DFT results

Compound & Space group & Case & Method & Mean outward shift of the defect site's first shell of neighbours [Å] & Largest shift of a host atom [Å] \\
\hline
monoclinic Sn4Pb2S3Se3 & Pm & neutral vacancy on the Se sublattice (site 3 of 3), supercell of 24 atoms & DFT (PBEsol) & -0.121 & 0.420 \\
SnGeSeTe & R3m & neutral Sn vacancy, 28-atom cell & DFT (PBE) & 0.203 & 0.205 \\
cubic AlFe3H & Pm-3m & neutral vacancy on the H sublattice, supercell of 40 atoms & DFT (PBEsol) & -0.044 & 0.044 \\
orthorhombic ordered Sn0.5Ge0.5O2 & Pnc2 & neutral Ge on the Sn site, supercell of 24 atoms & DFT (PBEsol) & -0.106 & 0.147 \\
AlSb & F-43m & neutral Al vacancy, 32-atom cell & DFT (PBEsol) & -0.285 & 0.285 \\
Ba3Zr2O7 & I4/mmm & neutral O vacancy (site 3 of 3), 24-atom cell & r2SCAN meta-GGA & 0.098 & 0.098 \\
cubic ordered Al0.25In0.75P & P-43m & neutral In on the Al site, supercell of 32 atoms & r2SCAN meta-GGA & 0.150 & 0.150 \\
trigonal ordered In0.5Al0.5Sb & P3m1 & neutral Al on the Sb site (next to 1 Al and 3 In), supercell of 36 atoms & r2SCAN meta-GGA & -0.117 & 0.199 \\
tetragonal Ti5Te4 & I4/m & neutral Te on the Ti site (12-fold site), supercell of 27 atoms & DFT (PBE) & 0.072 & 0.501 \\
Cu6SeS5 & P3m1 & neutral S vacancy (site 1 of 5), 36-atom cell & DFT (PBE) & 0.395 & 0.595 \\
rhombohedral ordered In0.5Ga0.5S & R3m & neutral Ga on the In site, supercell of 28 atoms & PBE+D3(BJ) & -0.163 & 0.166 \\
orthorhombic ordered Zr0.25Hf0.75O2 & Pmmm & neutral Zr on the Hf site (site 3 of 3), supercell of 24 atoms & DFT (PBEsol) & 0.014 & 0.016 \\
rhombohedral Sn2CuAuNi4 & R-3m & neutral vacancy on the Ni sublattice (next to 1 Au, 3 Cu, 6 Ni and 4 Sn), supercell of 32 atoms & r2SCAN meta-GGA & -0.020 & 0.268 \\
tetragonal Ni4Pd2PtFe & P4mm & neutral vacancy on the Ni sublattice (next to 4 Ni, 4 Pd and 4 Pt), supercell of 32 atoms & r2SCAN meta-GGA & 0.002 & 0.048 \\
Mg3Se2Te & P-3m1 & neutral Se-on-Te antisite, 54-atom cell & DFT (PBEsol) & -0.120 & 0.121 \\
CdZn4S4Se & Cm & neutral Zn vacancy (site 1 of 4), 30-atom cell & DFT (PBE) & -0.045 & 0.225 \\